Calculated properties

Formula & Symmetry & Case & Theory & Remark & Static k value & observed \\
\hline
Mg₂CdTeSe₂ & P2₁ & - & DFT (r2SCAN) & - & 7.9 & - \\
Ca₃ZnO₄ (calcium zinc oxide) & Pm & - & r²SCAN+D3(BJ)-ATM & - & 10.9 & - \\
BaBiO₂I & I4mm & - & r²SCAN+D3(BJ) & - & 24.0 & - \\
YMoN₃ (yttrium molybdenum nitride) & Ama2 & - & DFT (PBEsol) & doubtful & 25.7 & - \\
CaMg₂S₃ (calcium magnesium sulfide) & P3̄m1 & - & DFT (PBEsol) & - & 14.0 & - \\
BaTiO₃ (barium titanium oxide) & R3̄ & - & DFT (r2SCAN) & - & 16.8 & BaTiO3 (P4mm): static permittivity = 1700 (poled ceramic) \\
CaCd₂Sb₂ (calcium cadmium antimonide) & P3̄m1 & - & DFT (r2SCAN) & doubtful & 23.0 & - \\
Cu₂GaAlO₄ (copper gallium aluminum oxide) & P6̄m2 & - & DFT (PBEsol) & - & 10.1 & - \\
MgHgZnS₃ (magnesium mercury zinc sulfide) & Imm2 & - & DFT (r2SCAN) & - & 11.7 & - \\
Pd2P4S11O & P2 & - & DFT (r2SCAN) & - & 9.0 & - \\
GaAl3BP5 & R3m & -2% biaxial strain in the (0001) plane & DFT (r2SCAN) & - & 10.0 & - \\
BaSrZrPdO₆ & F4̄3m & - & DFT (PBEsol) & doubtful: two programs disagree under PBEsol & 30.7 & - \\
Na2InAlSe2S2 & C2 & - & DFT (r2SCAN) & - & 7.6 & - \\
Li2Ca2AsP & P-4m2 & - & DFT (PBEsol) & - & 10.5 & - \\
Ca₃PBr₃ & Pm3̄m & -1.5% strain applied along the [001] axis & r²SCAN+D3(BJ) & - & 9.9 & - \\
BaSrAl₄O₈ (barium strontium aluminum oxide) & P3̄1m & - & r²SCAN+D4 & - & 10.3 & - \\
shcherbinaite (V₂O₅) & - & ε_biax = +1% in the (001) plane, all other strains zero & DFT (PBEsol) & - & 18.9 & unstrained V2O5 (Pmmn): static permittivity = 14 \\
SrCaTi2O6 & R3 & - & DFT (PBEsol) & - & 18.2 & Sr0.5Ca0.5TiO3 (alloy): static permittivity = 236 (ceramic, at 1.2 GHz) \\
InAlO₃ (indium aluminum oxide) & P2₁/m & - & DFT-LDA & - & 8.3 & - \\
ZnSiO₃ & R3c & - & r²SCAN+D3(BJ)-ATM & - & 24.7 & - \\
LaTe₂ (lanthanum telluride) & C2/m & - & DFT (r2SCAN) & doubtful & 23.2 & - \\
HfPbGe₂O₈ & Cmm2 & - & DFT (PBEsol) & doubtful & 22.9 & - \\
K2NaIrH6 & Fm-3m & - & DFT (r2SCAN) & - & 7.9 & - \\
NaSr₂AgCl₆ (sodium strontium silver chloride) & R3 & - & DFT (r2SCAN) & - & 6.4 & - \\
NaBiF₄ (sodium bismuth fluoride) & P4/mmm & - & DFT (PBEsol) & doubtful: two programs disagree under PBEsol & 21.9 & - \\
GaN (gallium nitride) & R3m & - & DFT (PBEsol) & - & 10.5 & GaN (P63mc): static permittivity = 9 (300 K) \\
Ba₂AuP (barium gold phosphide) & Fm3̄m & - & DFT (PBEsol) & doubtful & 37.7 & - \\
B₂AsP & P4̄m2 & 2/2 SL & DFT (r2SCAN) & doubtful & 9.1 & - \\
KHO & Cmc2₁ & - & DFT (PBEsol) & - & 8.4 & - \\
Lu₂Al₂GaN₅ (lutetium aluminum gallium nitride) & R3̄m & -3.6% strain applied along the [11̄00] axis & DFT (PBEsol) & - & 44.3 & - \\
BaSnO₃ (barium tin oxide) & R3̄c & at the lattice parameters of PbSnO₃ & DFT (r2SCAN) & - & 16.0 & unstrained BaSnO3 (Pm-3m): static permittivity = 18 (298 K, at 2.5 MHz) \\
Be3HgTe4 & P-43m & - & DFT (r2SCAN) & doubtful & 10.9 & - \\